Simulation summary

formula	space group	method	energy of mixing from InGaAsSb and InGaAsP in the Pmn21 structure [meV/atom]
ordered In0.5Ga0.5As0.5Sb0.25P0.25	Pm, monoclinic	optB88-vdW	13.62